Simulation summary

PET-MAD-S 1.6 (machine-learned potential) run on cubic CaMg₃S₄ in No. 221 finished: energy of mixing ΔE_mix (reference states: CaS and MgS, both in space group Fm3̄m) = 61.09 meV per atom